Formula, Symmetry, Case, Theory, Remark, ¹⁷O nuclear quadrupole coupling e²Qq/h [MHz], N↑ − N↓ in the atom's Voronoi cell [electrons]
anatase TiO2, I41/amd, "complex formed by hydrogen in an interstitial position and yttrium incorporated on the titanium sublattice, charge +1, spin 1/2, about Cs symmetry, nucleus: O with 2 Ti at 2.13 Å and 1 Y at 2.34 Å, with the most spin", r2SCAN on HSE06 geometries, "a lower, rearranged state exists", -13.7, 0.843